Calculated properties

formula, space group, case, theory, result
Mn1 Mo1 Ta2 (110), "P4/mmm, No. 123", 4.4 Å thin film, PBEsol, net moment 0.34 μB/atom
Ni5 Ta1 (100), "C2/m, No. 12", 11.4 Å thin film, r²SCAN, surface energy 2.62 J/m2
B4 Fe1 Nb1, "P6/mmm, No. 191", "neutral Fe-site vacancy (V_Fe), 24-atom supercell, elemental reference states", PBEsol, defect formation energy 0.26 eV
Gd1 Si1 (010), "Pnma, No. 62", 3.8 Å thin film, HISS, ionization energy 3.06 eV